Calculated properties

With HSE06 on r2SCAN geometries, we obtain for an O atom (bonded to 4 In and 1 Zn; 3.52 Å from the defect) at an O vacancy holding two H (charge 0; as two H on metals; the missing O was bonded to 2 In and 1 Zn; nearest metals Zn at 1.9 Å, In at 2.2 Å, In at 2.4 Å, Zn at 3.2 Å and In at 3.4 Å) in amorphous In-Zn oxide (In:Zn = 5:1) (remark: such values missed their lab check; a learned potential made the glass; the structure isn't a minimum in HSE06) a ¹⁷O quadrupole coupling constant (C_Q) of -1.88 MHz.
Calculations on an O atom (neighbours Ga at 1.84 Å (which has 4 O), Zn at 1.87 Å (3 O), Zn at 1.91 Å (4 O); 3.13 Å from the defect) at an O vacancy holding one H (charge +1; as H on metal; the missing O was bonded to 1 Ga and 2 Zn; nearest metals Ga at 1.7 Å, Zn at 2.0 Å, Zn at 2.2 Å, Zn at 2.9 Å and Zn at 3.8 Å) in amorphous ternary oxide containing gallium and zinc in a mole ratio of 1 to 1 with LAK on r2SCAN geometries (remark: such values missed their lab check; a learned potential made the glass) yield a ¹⁷O quadrupole coupling constant (C_Q) of 4.72 MHz and a η$_{Q}$ of 0.86.